| compound | symmetry | functional | result |
|---|---|---|---|
| Na₂Cm₂Ti₃O₁₀ | I4/mmm | r2SCAN | avg. Bader charge (Na) 0.89 e; ⟨q_Bader⟩(Cm) 2.16 e; avg. Bader charge (Ti) 2.31 e; avg. Bader charge (O) -1.30 e |
| UBrF₂ | Cmcm | r2SCAN+U | avg. Bader charge (U) 2.32 e; avg. Bader charge (Br) -0.70 e; avg. Bader charge (F) -0.81 e |
| Sc₃PtGa₂ | P4/mmm | r2SCAN | avg. Bader charge (Sc) 1.50 e; avg. Bader charge (Pt) -1.90 e; avg. Bader charge (Ga) -1.30 e |
| C₉H₁₆O₃ | P2₁ | r2SCAN+rVV10 | avg. Bader charge (C) 0.29 e; avg. Bader charge (H) 0.06 e; avg. Bader charge (O) -1.19 e |
| C8H4O6U | C2/c | r2SCAN+rVV10 | avg. Bader charge (U) 3.11 e; avg. Bader charge (H) 0.10 e; avg. Bader charge (C) 0.41 e; avg. Bader charge (O) -1.14 e |
| Tl₃(SeH)₄ | P-1 | r2SCAN+rVV10 | avg. Bader charge (Tl) 0.56 e; avg. Bader charge (H) -0.10 e; avg. Bader charge (Se) -0.32 e |
| TaNbPt | Fmm2 | r2SCAN | avg. Bader charge (Ta) 0.52 e; avg. Bader charge (Nb) 0.61 e; avg. Bader charge (Pt) -1.12 e |
| one-dimensional long-period superstructure PdCu₃ | P4/mmm | r2SCAN | avg. Bader charge (Pd) -0.40 e; avg. Bader charge (Cu) 0.13 e |